Calculated properties

FeVP2O8F2 (P-1) was studied in r²SCAN, where its maximum local spin moment equals 4.212 μB.
Na substituting for Si in Mg2SiO4 (Cmc21) (1 in 6) was studied in r²SCAN, where its maximum local spin moment equals 0.631 μB.